[DFT-LDA] Ni₂NbZr in Pm (remark: doubtful: it includes the strain energy of another functional's geometry): formation enthalpy = -0.3 eV atom⁻¹
[SevenNet-l3i5 (machine-learned potential)] PtCoGe₂Si₂ in R3̄m: formation enthalpy = -0.3 eV atom⁻¹
[DFT-LDA] MoW₂O₉ in Cmmm (remark: doubtful: it includes the strain energy of another functional's geometry): formation enthalpy = -2.4 eV atom⁻¹
[GGA-PBEsol] In₂KCl₃ in Immm: formation enthalpy = -1.2 eV atom⁻¹